{"compound": "La2Mn2Si2N", "space_group": "C2/m", "method": "r2SCAN+DMFT at 600 K with no U on the anions and a fixed double counting, paramagnetic, from the conductivity under 0.5 eV", "DMFT plasma frequency from the optical conductivity below 0.5 eV [eV]": 3.01}
{"compound": "CdAlON", "space_group": "Pmc2_1", "method": "Boltzmann equation in r2SCAN", "proportion of κL due to wave-like phonon tunnelling at 300 K (Boltzmann equation, r2SCAN) [%]": 0.59, "mean relative spectral width of the phonon modes at 300 K from Boltzmann transport theory at the r²SCAN level [%]": 1.01}
{"compound": "tantalum vanadium silicide Ta2V3Si", "space_group": "P6_3/mmc", "system": "(21-30) facet", "method": "r²SCAN", "work function Φ [eV]": 3.94}
{"compound": "intermetallic Ni7Al (110)", "space_group": "Fm-3m", "method": "r²SCAN", "E_surf [J m⁻²]": 2.43}
{"compound": "copper indium gallium telluride Cu2InGaTe4", "space_group": "I-4", "method": "r2SCAN+rVV10", "formation enthalpy [eV atom⁻¹]": -0.32}
{"compound": "rubidium aluminum antimonide Rb6AlSb3", "space_group": "P2_1/m", "method": "Boltzmann equation in r2SCAN", "proportion of κL due to wave-like phonon tunnelling at 300 K (Boltzmann equation, r2SCAN) [%]": 42.23, "lattice thermal conductivity anisotropy ratio κ_max/κ_min at 300 K (BTE, r2SCAN)": 1.32, "smallest principal value of the lattice thermal conductivity tensor at 300 K from the Boltzmann transport equation with r²SCAN [W/mK]": 0.27, "mean relative spectral width of the phonon modes at 300 K from Boltzmann transport theory at the r²SCAN level [%]": 5.30, "κl,avg at T = 300 K (r²SCAN) [W/mK]": 0.30}
{"compound": "SrV3O7", "space_group": "Pmmn", "method": "r²SCAN", "bulk modulus K [GPa]": 53}
{"compound": "ZnAlPS", "space_group": "R3m", "method": "derived from AMSET without the carriers' screening of phonons (r2SCAN's bands fitted to HSE06's, with spin-orbit coupling), and from the phonons' Boltzmann equation (r2SCAN+rVV10)", "figure of merit zT at 600 K and optimal electron doping, with κl scaled from its 300 K value": 0.089}